Crystal & Space group & Functional & Theoretical electronic band gap [eV] & experimental value \\
\hline
CrMn2Pd & P4/mmm & r²SCAN & 0.00 & - \\
InAlN$_2$ & Pmc2$_1$, no. 26 & r²SCAN & 1.78 & Al0.5In0.5N (alloy, wurtzite, P63mc): optical gap = 2.56 eV (film, sputtered on sapphire, degenerate n-type 10^20-10^21 cm-3, Burstein-Moss shifted) \\